Calculated properties

formula & symmetry & functional & work function [eV] \\
\hline
(201) La$_{3}$CoSi$_{2}$ surface & Pnma, orthorhombic & DFT (r2SCAN) & 2.88 \\